First-principles data

When rhombohedral Sr3Pd8Ag [R3m] is calculated with r²SCAN, the Sr 4d partial density of states at the Fermi level per eV per Sr atom is 0.20, the Pd 4d partial density of states at the Fermi level per eV per Pd atom is 0.59 and the Ag 4d partial density of states at the Fermi level per eV per Ag atom is 0.017. When W3Te4 [R-3] is calculated with r2SCAN+rVV10, the W 5d partial density of states at the Fermi level per eV per W atom is 0.41, the Te 5s partial density of states at the Fermi level per eV per Te atom is 0.010 and the Te 5p partial density of states at the Fermi level per eV per Te atom is 0.24. We ran r²SCAN on orthorhombic La2Co2Rh3B4 [Fmmm] and found that its La 5d partial density of states at the Fermi level per eV per La atom is 0.52, its La 4f partial density of states at the Fermi level per eV per La atom is 0.091, its Co 3d partial density of states at the Fermi level per eV per Co atom is 0.48, its Rh 4d partial density of states at the Fermi level per eV per Rh atom is 0.27 and its B 2p partial density of states at the Fermi level per eV per B atom is 0.18. We ran r²SCAN on hexagonal TiMnGa [P63/mmc] and found that its Ti 3d partial density of states at the Fermi level per eV per Ti atom is 0.47, its Mn 3d partial density of states at the Fermi level per eV per Mn atom is 0.29, its Ga 4s partial density of states at the Fermi level per eV per Ga atom is 0.018 and its Ga 4p partial density of states at the Fermi level per eV per Ga atom is 0.22.